Computed values

With r2SCAN ΔSCF, we obtain for a Ga atom (with a share of the trapped electrons; neighbours O at 1.87, 1.90 and 1.97 Å; nearest metal In at 2.75 Å; 1.62 Å from the defect) at an O vacancy (charge 0; the missing O was bonded to 2 In and 1 Ga; nearest metals Ga at 1.6 Å, In at 1.9 Å, In at 2.4 Å, Ga at 3.0 Å and Ga at 3.4 Å) in amorphous In-Ga oxide (In:Ga = 1:2) (remark: not checked against measurements; a learned potential made the glass) a ΔEB(Ga 2p) with respect to the pristine-film Ga average of -0.34 eV. Calculations on Sb adatom on free-standing monolayer GaS with r2SCAN+rVV10+SOC (remark: such values missed their lab check) yield an ε(0/-1) − Ev of 2.85 eV, an Ec − ε(0/-1) of -0.05 eV and an ε(0/-1) − E_vac of -3.64 eV. With hybrid DFT (HSE06), we obtain for a Sn-on-Te substitution in 2H-molybdenum ditelluride a ZPL for capture of a valence-band hole (initial charge state -1) of 0.69 eV, a Franck–Condon relaxation energy on hole trapping by the -1 charge state of 0.32 eV, an average phonon energy for hole capture in charge state -1 of 11 meV, a Huang–Rhys factor (lower bound) for hole capture in the -1 charge state of 30.7, a crossing-point barrier for nonradiative multiphonon hole capture by the center in charge state -1 of 0.11 eV and a peak emission energy Eem for hole capture at charge -1 (if radiative) of 0.37 eV. Calculations on H in an interstitial position adjacent to a N interstitial in wurtzite aluminum nitride (P6₃mc) (charge -2, Cs symmetry, local vibrational mode: the 4th highest of 4) with DFT (r2SCAN) yield a harmonic vibrational frequency of 1026 cm-1, a localised-mode wavenumber in the harmonic approximation for ¹⁵N rather than ¹⁴N on the defect's N site of 1012 cm-1 and a harmonic vibrational wavenumber after ¹⁴N → ¹⁵N isotopic substitution of one N atom 1.55 Å from the defect's N of 1013 cm-1.